Simulation summary

r2SCAN+rVV10 gives osmium ruthenium iron phosphide (OsRuFe2P4) (Pm) a calculated band gap E_g of 0.00 eV.